DFT results

Ni₅PtZn₂ (Cmmm) was studied in r2SCAN, where its Pt atomic magnetic moment μ(Pt) equals 0.15 Bohr magnetons.